Computed values

| Crystal | Space group | Case | Functional | Surface energy σ [J/m2] |
|---|---|---|---|---|
| Ca2Li4MgN6Si2 | C2/m, monoclinic | (11-1) face, outermost layer Li, subsurface LiCaN | r2SCAN | 1.2 |
| Cu2S2Sr | Pnma, orthorhombic | (100) face, outermost layer a half-occupied layer of Sr, subsurface S | r2SCAN | 0.8 |
| C5H16Cl2MgO9P2 | P-1, triclinic | (1-10) face, outermost layer H (out of H2O3), subsurface 2 H (out of H3Cl), H (out of HO), C (out of CHP2O), H (out of H2O), C (out of CH), 2 H (out of H2O2), C (out of CH), H (out of 3 H), CO, 2 H (out of 3 H), H (out of CH), 2 O (out of H2O2), H (out of CH), HO (out of H2O), HP2O (out of CHP2O), HOCl (out of H4OCl), HO3 (out of H2O3) and CCl | r2SCAN+rVV10 | 0.2 |
| Ge2Pd2U | I4/mmm, tetragonal | (103) face, outermost layer Pd, subsurface Ge | r2SCAN | 1.1 |
| D8m Mo5Si3 | - | (110) face, outermost layer a half-occupied layer of Si, subsurface 2 Mo | r2SCAN | 2.5 |
| HfNbGaC | P-3m1 | (10-11) surface, ending in half a plane of C over Ga | r2SCAN | 2.2 |
| La3Pd5Si | Imma, orthorhombic | (011) face, outermost layer a half-occupied layer of Pd, subsurface LaPd2 | r2SCAN | 1.2 |
| O4RuZn | P2/c, monoclinic | (001) face, outermost layer O, subsurface O and ZnRu | r2SCAN | 0.9 |
| La3Pd4Si4 | Immm, orthorhombic | (100) face, outermost layer La3Pd4Si4, subsurface La3Pd4Si4 | r2SCAN | 1.4 |
| ordered Mg0.8Cd0.2S | I-4m2, tetragonal | (001) face, outermost layer a half-occupied layer of Cd, subsurface S | r2SCAN | 0.7 |
| CaF10Ti2 | C2, monoclinic | (100) face, outermost layer 2 F, subsurface CaTi2F6 | r2SCAN | 0.2 |
| La3Ta2N6 | I4/mmm | (103) surface, ending in La over 2 N | r2SCAN | 1.5 |
| SiTa2 | I4/mcm, tetragonal | (101) face, outermost layer Ta, subsurface Si | r2SCAN | 2.8 |
| Hf2In | I4/mmm, tetragonal | (101) face, outermost layer Hf, subsurface In | r2SCAN | 1.8 |
| FeNi4 | I4/m | (101) surface, ending in half a plane of Fe over Ni | r2SCAN | 2.6 |
| F22Sr5Zr3 | P21212, orthorhombic | (011) face, outermost layer 2 F, subsurface F and F | r2SCAN | 0.5 |